## amorphous SiO2 with 4.1 OH per 100 Å² of surface, (cyclopentadienyl)tris(dimethylamido)hafnium adsorbed on a full inhibitor layer of acetic acid (bound by AcOH + OH* → C2H3O2* + H2O; 3.4 per nm²), 1.45 nm² surface unit cell, gas-phase pressure of 10 Pa
transition-state theory on HSE06-D3(BJ)//r2SCAN+rVV10 results
remark: not checked against measurements; one patch of a glass that a learned potential made; the slab has a lower form; with estimated vibrations
log10 of the fractional coverage of physisorbed or chemisorbed intact molecules in equilibrium with the gas at 250 °C, not counting reactions: -8.2

## a-Si3N4 surface bearing 4.3 NH2 groups and 4.3 NH groups per nm², MoO2Cl2 adsorbed on a full inhibitor layer of acetic acid (bound by AcOH + NH2* → C2H3O2* + NH3; 4.3 per nm²), 1.16 nm² surface unit cell, gas-phase pressure of 10 Pa
transition-state theory on optB88-vdW//r2SCAN+rVV10 results
remark: not checked against measurements; one patch of a glass that a learned potential made; the slab has a lower form; with estimated vibrations
log10 of the fractional coverage of physisorbed or chemisorbed intact molecules in equilibrium with the gas at 400 °C, not counting reactions: -5.3

## amorphous HfO2 with 6.7 OH per 100 Å² of surface, MoO2Cl2 adsorbed on a full inhibitor layer of acetylacetone (enol) (bound by Hacac + OH* → C5H7O2* + H2O; 3.3 per nm²), 1.19 nm² surface unit cell, gas-phase pressure of 10 Pa
transition-state theory on optB88-vdW//r2SCAN+rVV10 results
remark: not checked against measurements; one patch of a glass that a learned potential made; with estimated vibrations
log10 of the fractional coverage of physisorbed or chemisorbed intact molecules in equilibrium with the gas at 400 °C, not counting reactions: -7.6

## bare Cu(111) slab, trimethylaluminium adsorbed on a full inhibitor layer of butanethiol (bound by BuSH → C4H9S* + ½ H2; 6.1 per nm²), less one molecule per cell,, 1.48 nm² surface unit cell, gas-phase pressure of 10 Pa
transition-state theory on r2SCAN+rVV10 results
remark: not checked against measurements; with estimated vibrations
log10 of the fractional coverage of physisorbed or chemisorbed intact molecules in equilibrium with the gas at 250 °C, not counting reactions: -7.9

## bare W(110), Mo(C6H6)2 adsorbed on a full inhibitor layer of acetic acid (bound by AcOH → C2H3O2* + ½ H2; 7.4 per nm²), less one molecule per cell,, 1.48 nm² cell, gas at 10 Pa
transition-state theory on rev-vdW-DF2//r2SCAN+rVV10 results
remark: not checked against measurements; a structure isn't fully relaxed; with estimated vibrations
log10 of the fractional coverage of physisorbed or chemisorbed intact molecules in equilibrium with the gas at 250 °C, not counting reactions: -10.4

## bare TiN(100), tetrakis(dimethylamido)molybdenum adsorbed on a full inhibitor layer of bis(dimethylamino)dimethylsilane (bound by SiMe2(NMe2)2 → SiC4H12N* + C2H6N*; 1.1 per nm²), less one molecule per cell,, 1.78 nm² cell, gas at 10 Pa
transition-state theory on r2SCAN+rVV10 results
remark: not checked against measurements; with estimated vibrations
log10 of the fractional coverage of physisorbed or chemisorbed intact molecules in equilibrium with the gas at 250 °C, not counting reactions: 0.0